Calculated properties

Within PBEsol, the (010) surface of Ga2MnWO8 (Cmmm) (10.0 Å film) is found to have a surface energy σ of 0.3 J m-2. Within PBEsol, a (100)-oriented BaNiGa3 surface (I4mm, No. 107) (8.8 Å film) is found to have a surface energy σ of 0.9 J m-2. a (010)-oriented Sr4Ag surface (Fdd2, No. 43) (3.8 Å film) was studied in PBEsol, where its surface energy σ equals 0.6 J m-2. a (001)-oriented WRu2 surface (I4_1/amd, No. 141) (17.6 Å film) was studied in HSE06 (remark: doubtful: it includes the strain energy of another functional's geometry), where its surface energy σ equals 3.6 J m-2. Within HSE06, the (100) surface of LaNi9In2 (P4/mbm) (8.2 Å film) (remark: doubtful: it includes the strain energy of another functional's geometry) is found to have a surface energy σ of 1.4 J m-2. Within PET-MAD-S 1.6 (machine-learned potential), a (010)-oriented Ba3In2As4 surface (C2/m, No. 12) (8.8 Å film) is found to have a surface energy σ of 0.7 J m-2. a (110)-oriented VRh surface (P4/mmm, No. 123) (9.5 Å film) was studied in HISS (remark: doubtful: it includes the strain energy of another functional's geometry), where its surface energy σ equals 2.7 J m-2. The (110) surface of Heusler Rh2CuSn (Fm-3m) (8.7 Å film) was studied in HSE06 (remark: doubtful: it includes the strain energy of another functional's geometry), where its surface energy σ equals 1.8 J m-2. a (11-20)-oriented Al2NP surface (R3m, No. 160) (8.7 Å film) was studied in LAK (remark: doubtful: it includes the strain energy of another functional's geometry), where its surface energy σ equals 0.5 J m-2. Within HSE06, a (11-20)-oriented ordered Sc0.4In0.6N surface (R3m, No. 160) (3.5 Å film) is found to have a surface energy σ of 1.4 J m-2. a (10-10)-oriented Nb2ZnAl3 surface (P6_3/mmc, No. 194) (4.4 Å film) was studied in PBEsol, where its surface energy σ equals 2.1 J m-2. Within r2SCAN, a (001)-oriented Sc4CSn2 surface (I4/mmm, No. 139) (22.2 Å film) is found to have a surface energy σ of 0.7 J m-2.